Simulation summary

delta′-Ti2N, Y_Ti, site fraction 1/20 by r2SCAN+D3(BJ)-ATM -> density of states within about 0.4 eV of the Fermi level 0.478 states/eV per atom
Ru3WTa4 in I4/mmm, no. 139, Zr_Ta, site fraction 1/16 by HSE06 -> density of states within about 0.4 eV of the Fermi level 0.517 states/eV per atom
InY3O in P6_3/mmc, no. 194, neutral H_i, periodic cell with 30 atoms by LDA -> density of states within about 0.4 eV of the Fermi level 0.755 states/eV per atom
CrB-type ZrSi by HISS -> density of states within about 0.4 eV of the Fermi level 0.253 states/eV per atom
In4PtIrSc2 in Amm2, no. 38 by vdW-DF-cx -> density of states within about 0.4 eV of the Fermi level 0.462 states/eV per atom
AlRh6V in P4/mmm, no. 123, neutral H_i, periodic cell with 32 atoms by HSE12s -> density of states within about 0.4 eV of the Fermi level 0.459 states/eV per atom
rhombohedral Sb by r2SCAN-L (remark: doubtful) -> density of states within about 0.4 eV of the Fermi level 0.145 states/eV per atom
TaCo3 in I4/mmm, Mo substituting for Ta, 20% Mo by HISS -> density of states within about 0.4 eV of the Fermi level 0.297 states/eV per atom, spin polarisation near the Fermi level -6.65 %, net spin moment of the cell 20.54 μB, largest spin moment on one atom 1.934 μB